crystal, case, theory, gauche defect count of the molecular tails [per cell], avg. no. of bonds to substrate [per molecule], mean bond length between adsorbate O and surface Ir [angstrom]
adsorbate-free Ir(111) surface, "ordered monolayer of the carboxylic acid C11H5F17O2 (R-COOH → RCOO* + ½ H2, R = 1H,1H,2H,2H-perfluorodecyl), 3.14 molecules/nm², 2 per cell", rev-vdW-DF2, 0, 2, 2.11